Calculated properties

Crystal  Space group  Functional  Excess of the RPA's formation energy over the functional's [eV per atom]
Ti4Os3Be  Im-3m  derived from VASP (r2SCAN) and from the RPA on formation and cohesion (on r2SCAN's orbitals)  0.088
NbV2C  Cmcm  derived from ABINIT (r2SCAN) and from the RPA on formation and cohesion (on r2SCAN's orbitals)  0.007
ScMg2Zn  F-43m  derived from VASP (r2SCAN) and from the RPA on formation and cohesion (on r2SCAN's orbitals)  0.038
Ti2GaC MAX phase  P63/mmc  derived from VASP (r2SCAN) and from the RPA on formation and cohesion (on r2SCAN's orbitals)  0.054
Rb2P2S6  Immm  derived from our DFT code (r2SCAN) and from the RPA on formation and cohesion (on r2SCAN's orbitals)  0.007
ScMo2O6  P42/mnm  derived from our DFT code (r2SCAN) and from the RPA on formation and cohesion (on r2SCAN's orbitals)  0.159
BiMoO4  Cmcm  derived from our DFT code (r2SCAN) and from the RPA on formation and cohesion (on r2SCAN's orbitals)  0.108
stannite Cu2CdSnS4  I-42m  derived from VASP (r2SCAN) and from the RPA on formation and cohesion (on r2SCAN's orbitals)  -0.008